First-principles data

Formula & Symmetry & Case & Method & Remark & Result \\
\hline
Cu2Rh4WMo & Cmmm & - & optB88-vdW & - & enthalpy of formation -0.1 eV atom⁻¹ \\
MoSTe & R3m & -1% biaxial strain parallel to (0001) & B1WC & - & theoretical smallest valence-to-conduction band gap at the same k-point 2.270 eV \\
Sn2Mg2S3Se & Pmm2 & - & PET-MAD-S 1.6 (machine-learned potential) & - & cell volume per atom 29 A^3/atom \\
In4BAs2PSb2 & Cm & - & HSE06 & - & cell volume per atom 27 A^3/atom \\
CdNaKSiS2Se2 & P1 & - & r²SCAN & - & ε_s 12 \\
Cu2TaW & P-6m2 & - & PBEsol & - & theoretical E_gap 0.0 eV \\
Ba2Al3Si & P-6m2 & - & PBEsol & - & elastic stiffness c33 67.43 GPa; elastic stiffness c44 31.31 GPa; direction-averaged Drude plasma frequency 3.049 eV; Drude plasma frequency for light polarized in the basal plane 3.633 eV; c-axis Drude plasma frequency 1.227 eV; product of resistivity and electron mean free path, averaged over directions 22.68 10⁻¹⁶ Ω m² \\
Ge3Si11 & R3m & uniaxially strained by +2.4% along [1-100] & LDA & - & theoretical smallest valence-to-conduction band gap at the same k-point 0.837 eV \\
Al3BP3Sb & Amm2 & - & RS-DDH & - & theoretical smallest valence-to-conduction band gap at the same k-point 1.572 eV \\
RbKSrCaSb2 & Pmm2 & - & optB88-vdW & - & cell volume per atom 42 A^3/atom \\
PbIrNb & F-43m & - & HSE06 & - & theoretical smallest valence-to-conduction band gap at the same k-point 1.908 eV; direction-averaged hole mass m_h (harmonic mean) 0.649 mₑ \\
TaTl2KO4 & Cm & - & optB86b-vdW & - & theoretical E_gap 3.0 eV \\
MgCu2SiSe4 & Pmn21 & +6.75% shear strain between [010] and [100] & PBEsol & without LO-TO splitting & maximum zone-center phonon frequency (no LO-TO splitting) 408 cm^-1 \\
molybdenum tetraphosphide (MoP4) & C2/c & - & WC & - & D(E) averaged from about 0.2 eV below to about 0.2 eV above E_F 0.087 states/eV per atom \\
Au5Ti & Cmmm & 5 GPa & r²SCAN & - & D(E) averaged from about 0.2 eV below to about 0.2 eV above E_F 0.541 states/eV per atom; spin polarisation near the Fermi level 26.38 %; maximum atom-resolved spin moment 0.784 μ_B \\
Pt3SiGe & Cmcm & - & PBEsol & - & D(E) averaged from about 0.4 eV below to about 0.4 eV above E_F 0.371 states/eV per atom; G_VRH 58.04 GPa; Hill-averaged Young's modulus 159.2 GPa; frequency of the highest optical mode at Γ in the computed cell 366.5 cm^-1; energy of mixing ΔE_mix (reference states: Pt3Ge2 and Pt3Si2, both in space group Cmcm) -12.63 meV per atom; polycrystalline Poisson's ratio ν (Hill average) 0.371 \\
Sn2Cd2P3Sb & C2 & +1.5% biaxial strain parallel to (010) & PET-OMat-S (machine-learned potential) & without LO-TO splitting & maximum zone-center phonon frequency (no LO-TO splitting) 300 cm^-1 \\
Nb3Ta2Ti & P4/mmm & - & HSE06 & - & wavenumber of the lowest-lying optical phonon at the Brillouin zone centre (negative if imaginary) 47.09 cm^-1 \\
scheelite-type hafnium germanate & - & -1.2% biaxial strain parallel to (001) & PBEsol & - & wavenumber of the lowest-lying optical phonon at the Brillouin zone centre (negative if imaginary) 140.0 cm^-1; average ε_∞ 4.722; direction-averaged n(0) 2.173; Δn (n_e − n_o) -0.053 \\
CdCu2GeS2Te2 & Fmm2 & - & HSE06 & - & theoretical smallest valence-to-conduction band gap at the same k-point 0.835 eV \\
Mg2Cd2Zn2Se5S & C2 & - & PBEsol & - & enthalpy of formation -0.8 eV atom⁻¹ \\
GaAg2EuGe & I4mm & - & HSE06 & - & wavenumber of the lowest-lying optical phonon at the Brillouin zone centre (negative if imaginary) 54.48 cm^-1 \\
Ge2STe2Se & Cm & - & rVV10 & - & mass density 4.456 g/cm^3; mean nearest-neighbor separation 2.442 Å; lattice parameter a 11.48 Å; b 6.329 Å; cell length c 6.156 Å; β (conventional cell) 121.5 ° \\
aluminum phosphide (AlP) & P42/mnm & - & PBEsol & - & cell volume per atom 21 A^3/atom \\
Al2SrBa2As4 & C2/m & - & sX-LDA & - & theoretical E_gap 0.5 eV \\
gallium vanadate (GaVO4) & Cmcm & - & DD-r2SCANH & - & theoretical smallest valence-to-conduction band gap at the same k-point 5.820 eV \\
GaIn2N2As & P3m1 & - & HSE06 & - & wavenumber of the lowest-lying optical phonon at the Brillouin zone centre (negative if imaginary) 60.35 cm^-1 \\
BAl2P2As & I-4m2 & - & PET-OMAD-S (machine-learned potential) & - & G_VRH 48.38 GPa; Hill-averaged Young's modulus 124.2 GPa; elastic stiffness c11 156.8 GPa; elastic stiffness c12 48.42 GPa; elastic stiffness c13 70.72 GPa; elastic stiffness c33 173.0 GPa \\
Zn2Cd2S3Se & P3m1 & - & PBEsol & - & m_e* 0.12 mₑ \\
magnesium germanium arsenide (MgGeAs2) & I-42d & 1.5 GPa & PET-OMat-S+D3(BJ) (machine-learned potential) & - & cell volume per atom 24 A^3/atom \\
Sn2HfTe6 & P-3m1 & +2% biaxial strain parallel to (0001) & rVV10 & - & cell volume per atom 33 A^3/atom \\
AlZnAu2Mg & P3m1 & - & r²SCAN & - & lattice parameter a 4.462 Å; cell length c 5.216 Å; mass density 9.428 g/cm^3; mean nearest-neighbor separation 2.555 Å \\